We ran revPBE+D3(BJ) on a (100)-oriented surface of Cu2PbS4Zn [I-4, no. 82] (film thickness 8.3 Å) (remark: doubtful: it includes the strain energy of another functional's geometry) and found that its specific surface energy is 0.7 J m⁻².

We ran PET-OMat-S (machine-learned potential) on Al4CuRu [R-3m, no. 166] and found that its lowest ω_opt(Γ) (< 0 if imaginary) is 88.08 1/cm.

When the (100) surface of LaNi2B2C [I4/mmm] (7.6 Å film) is calculated with PBE, the specific surface energy is 1.7 J m⁻².

We ran PET-OMat-S+D3(BJ) (machine-learned potential) on a neutral Se vacancy (site 1 of 4) in W3MoS4Se4 [Pm] (24-atom cell, from the pure elements) and found that its formation energy is 3.1 eV.

When the (11-20) surface of Cd2SSe [P3m1] (4.3 Å film) is calculated with revPBE+D3(BJ), the calculated E_gap is 2.3 eV.

We ran LDA on a (100)-oriented surface of CaClMoS2 [I-4m2, no. 119] (film thickness 3.8 Å) and found that its specific surface energy is 0.8 J m⁻².

When a (110)-oriented surface of beta-LiPb [Pm-3m, no. 221] (film thickness 9.9 Å) is calculated with revPBE, the density of states within about 0.2 eV of the Fermi energy is 0.488 states/eV per atom.

When a (010)-oriented surface of MnPd4Zn [P2_1/m, no. 11] (film thickness 8.3 Å) is calculated with PBE (remark: not the ground state), the net spin moment is 0.8 μB/atom.

When a (010)-oriented surface of lutetium orthotantalate (LuTaO4) [Pc, no. 7] (film thickness 15.1 Å) is calculated with HSE06, the calculated E_gap is 5.4 eV.

We ran PBE on a (100)-oriented surface of GeZn3 [I4/mmm, no. 139] (film thickness 6.0 Å) and found that its ⟨d_NN⟩ is 2.748 Å, its extent of the slab's atomic coordinates along the surface normal is 4.546 Å and its smallest interatomic separation is 2.695 Å.

When MnBi2Se2Te2 [R3m] is calculated with LDA, the calculated E_gap is 0.4 eV.

When a substitutional Si impurity at the Ga site (SiGa) in GaIn2Te3 [P-3m1, no. 164] (1 out of 4) is calculated with PBE, the substitution energy E_sub is 0.9 eV.